| Formula | Space group | Case | Method | Remark | Isotropic component of the ⁹¹Zr hyperfine tensor [MHz] |
|---|---|---|---|---|---|
| monoclinic ZrO2 | P21/c | Sc on Zr's site next to Y on Zr's site, charge -1, spin 1/2, about C1 symmetry, nucleus: Zr with 7 O at 2.06 to 2.19 Å, 2.18 Å from the atom with the most spin | DD-PBE0 on HSE06 geometries | this charge is never the stable one; the isotropic part is numerically unsure by about 3 MHz; the isotropic part lacks core polarization | 10.0 |